At the r²SCAN+rVV10 level, PdCl5 in P-1 shows a highest spin moment in any atom-centred sphere of 0.52 Bohr magnetons.